Computed values

formula, symmetry, system, functional, remark, result
Al4Ca, I4/mmm, "Al vacancy, the 4d Al site", r²SCAN + defect scattering theory, not checked against measurements; a host atom left its site as it relaxed, "Tr(Δρ_0)/(3c) (c → 0) 23.2 μΩ cm per at.%; a-axis residual resistivity per atomic percent in the dilute limit 13.9 μΩ cm per at.%; residual resistivity increase per at.% of defects along [001], dilute limit 41.7 μΩ cm per at.%"
GaAs (gallium(III) arsenide), "F-43m, No. 216", "antiphase boundary with (112) as its boundary plane, after in-plane rigid-body translation from the ideal structure, average of two inequivalent boundaries", r2SCAN, -, "excess volume per unit fault area, ΔV/A 0.051 Å"